Computed values

crystal & symmetry & case & method & remark & surface energy per unit area [J/m²] \\
\hline
orthorhombic lead zirconate titanate 50/50(010) surface & Amm2 & 16.0 Å film & revPBE & doubtful: it includes the strain energy of another functional's geometry & 0.44 \\